Calculated properties

At the DFT-PBEsol level, Ag3Rb2KO6 (space group P2/m, monoclinic) shows an enthalpy of formation of -0.73 eV per atom.
At the DFT-PBEsol level, the (11-20) surface of PdPt2NiGe2 (space group P3m1) (6.0 Å film) shows a mean density of states in a window of roughly ±0.2 eV centred on E<sub>F</sub> of 0.697 states/eV per atom.
At the DFT-HSE06 level, the (100) surface of Cs2CaI4 (space group I4/mmm) (9.1 Å film) shows a mean nearest-neighbour distance of 3.301 Å, a slab thickness d between the centres of the outermost atoms of 6.776 Å and a min. internuclear distance of 3.032 Å.
At the PBEsol+D3(BJ) level, CuAlSeTe (space group Cc) shows a computed band-gap energy of 1.19 eV.
At the HSE03 level, a W-for-vanadium substitution (site 1 of 2) in CaV<sub>3</sub>Sb<sub>4</sub> (space group Fmmm, orthorhombic) (1 out of 12) shows a mean density of states in a window of roughly ±0.4 eV centred on E<sub>F</sub> of 0.614 states/eV per atom.
At the r2SCAN+SOC level, a neutral Na monovacancy (site 2 of 2) in Na<sub>2</sub>AcBiSe<sub>4</sub> (space group P2/m, monoclinic) (32-site supercell, all Δμ = 0 relative to the elemental phases) (remark: doubtful: it includes the strain energy of another functional's geometry) shows an energy of formation of 3.03 eV.
According to DFT-r2SCAN, a (001) film of NiCu (about 8 Å thick ({10-11} on the underlying hexagonal axes), with Pt for the outermost Cu) (remark: doubtful: the cells may differ in a second way, such as a distortion that only some of them made, so their differences needn't come from the stated change) has a work function Φ of 5.46 eV.
At the v2-sregTM level, the (110) surface of CuI2Br (space group P21/m) (11.2 Å film) (remark: doubtful: a missing or small moment may come from starting with too little spin, or none) shows a work function Φ of 6.18 eV.